DFT results

Formula, Functional, "R(Rh-P_LG) in the reactant, LG = leaving group [Å]", Wiberg-Mayer bond order to the leaving group (total), Relaxed force constant of the bond that breaks [N/m], q_Bader(leaving ligand) in the reactant [e], Electronic dissociation energy to unrelaxed fragments [kJ/mol]
gas-phase reaction RhCp(CO)(PMe3) → RhCp(CO) + PMe3, PBE0-D3(BJ), 2.219, 0.69, 219, 0.34, 275